Simulation summary

Crystal	Space group	Functional	Largest magnitude of the magnetisation integrated over one Mn-centred atomic sphere [Bohr magnetons]	Largest magnitude of the magnetisation integrated over one Cr-centred atomic sphere [Bohr magnetons]
Mn2GaCr3O8	R-3m	hybrid DFT (HSE06)	4.05	2.46